NaZn(CO3)(OH) (space group Pc); r2SCAN shifted to the HSE06 gap; refractive index at 589 nm normal to the bc plane: 1.54; refractive index at 589 nm for light polarized along b: 1.64; n (E ∥ c, λ = 589 nm): 1.65